Simulation summary

Within PBEsol, Ca2Rh3Cd intermetallic [R-3m, rhombohedral] (remark: without LO-TO splitting) is found to have an ω_max(Γ) of 258 cm⁻¹.
Within MACE-MPA-0 (machine-learned potential), TaNiGe (tantalum nickel germanide) [P-6m2, hexagonal] (remark: without LO-TO splitting) is found to have an ω_max(Γ) of 292 cm⁻¹.
Ba3Au2Cu2As4 (barium gold copper arsenide) [P-3m1, trigonal] was studied in MACE-MPA-0 (machine-learned potential) (remark: without LO-TO splitting), where its ω_max(Γ) equals 192 cm⁻¹.
Within HSE06, CoPd5 intermetallic [P-62m, hexagonal] (remark: doubtful: the run may have ended in a false, metastable or unconverged electronic or spin state; without LO-TO splitting) is found to have an ω_max(Γ) of 204 cm⁻¹.